Within DD-PBE0 on HSE06 geometries, interstitial C in diamond cubic Si (Fd-3m) (charge +1, spin 1/2, about C2v symmetry, nucleus: Si with 1 C at 1.85 Å and 3 Si at 2.34 to 2.45 Å, 1.85 Å from the atom with the most spin, mean of 2 alike) is found to have a spin-up minus spin-down electron count in the atom's Voronoi cell of 0.018 electrons. Within DD-PBE0 on HSE06 geometries, Y on Si's site in α-quartz SiO2 (P3221) (charge 0, spin 1/2, about C1 symmetry, nucleus: Si with 4 O at 1.60 to 1.61 Å, 3.53 Å from the atom with the most spin) is found to have a spin-up minus spin-down electron count in the atom's Voronoi cell of 0.000 electrons. Within r2SCAN on HSE06 geometries, the O_C defect in 3C-carborundum (3C polytype, charge +1, spin 1/2, about Td symmetry, nucleus: Si with 3 C at 1.84 Å and 1 O at 2.02 Å, with the most spin, mean of 4 alike) (remark: the cell is far too small for this state) is found to have a spin-up minus spin-down electron count in the atom's Voronoi cell of 0.039 electrons. Within r2SCAN on HSE06 geometries, the Mo_Hf defect in monoclinic hafnium(IV) oxide (charge +1, spin 1/2, about C1 symmetry, nucleus: Hf with 7 O at 2.04 to 2.28 Å, 3.4 Å from the atom with the most spin) is found to have a spin-up minus spin-down electron count in the atom's Voronoi cell of 0.005 electrons.